Computed values

Within r²SCAN, tetragonal dysprosium orthovanadate (space group I4_1/a) (T/K = 300) is found to have a κph of 6.7 W/mK, a lattice contribution to thermal conductivity in the isotopically pure limit of 6.7 W/mK, a κ_lat (grain size 100 nm) of 4.5 W/mK, a phonon thermal diffusivity Dph of 2.6 mm²/s, a CV of 2.62 MJ/(m³ K) and a heat-capacity-weighted mean anharmonic linewidth relative to frequency (%) of 1.7.
orthorhombic La3ScS6 (space group Pnnm) (T/K = 300) was studied in r²SCAN, where its a-axis phonon thermal conductivity κph equals 1.3 W/mK, its b-axis lattice thermal conductivity equals 1.4 W/mK and its c-axis lattice thermal conductivity equals 3.4 W/mK.
BaCaVO(PO4)2 (space group P21/c) (at 600 K) was studied in r2SCAN+U, where its κph equals 1.1 W/mK, its lattice contribution to thermal conductivity in the isotopically pure limit equals 1.1 W/mK, its κ_lat (grain size 100 nm) equals 1.0 W/mK, its phonon thermal diffusivity Dph equals 0.38 mm²/s, its CV equals 2.78 MJ/(m³ K) and its heat-capacity-weighted mean anharmonic linewidth relative to frequency (%) equals 5.9.
Within r2SCAN+rVV10, triclinic Er6CoBr10 (space group P-1) (T/K = 300) is found to have a κph of 0.89 W/mK, a lattice contribution to thermal conductivity in the isotopically pure limit of 0.89 W/mK, a κ_lat (grain size 100 nm) of 0.67 W/mK, a phonon thermal diffusivity Dph of 0.64 mm²/s, a CV of 1.38 MJ/(m³ K) and a heat-capacity-weighted mean anharmonic linewidth relative to frequency (%) of 2.2.
barbosalite (Fe3(PO4)2(OH)2) (T/K = 600) was studied in r2SCAN+U, where its κph equals 2.0 W/mK, its lattice contribution to thermal conductivity in the isotopically pure limit equals 2.0 W/mK, its κ_lat (grain size 100 nm) equals 1.9 W/mK, its phonon thermal diffusivity Dph equals 0.60 mm²/s, its CV equals 3.27 MJ/(m³ K) and its heat-capacity-weighted mean anharmonic linewidth relative to frequency (%) equals 7.6.
Within r²SCAN, tetragonal LuBi2O4Br (space group P4/mmm) (T/K = 600) is found to have a κph of 2.9 W/mK, a lattice contribution to thermal conductivity in the isotopically pure limit of 2.9 W/mK, a κ_lat (grain size 100 nm) of 2.5 W/mK, a phonon thermal diffusivity Dph of 1.3 mm²/s, a CV of 2.32 MJ/(m³ K) and a heat-capacity-weighted mean anharmonic linewidth relative to frequency (%) of 6.9.
double perovskite Ca2NiWO6 (T/K = 600) was studied in r2SCAN+U, where its a-axis phonon thermal conductivity κph equals 2.7 W/mK, its b-axis lattice thermal conductivity equals 2.6 W/mK and its c-axis lattice thermal conductivity equals 2.9 W/mK.
L12 TaRh3 (T/K = 600) was studied in r²SCAN (remark: metallic, and in good metals electrons carry most of the heat; by r2SCAN, their part is 87 W/(m K) at 300 K; the lattice part leaves out scattering by electrons, so may be too high), where its κph equals 9.9 W/mK, its lattice contribution to thermal conductivity in the isotopically pure limit equals 9.9 W/mK, its κ_lat (grain size 100 nm) equals 8.2 W/mK, its phonon thermal diffusivity Dph equals 3.5 mm²/s, its CV equals 2.83 MJ/(m³ K) and its heat-capacity-weighted mean anharmonic linewidth relative to frequency (%) equals 0.83.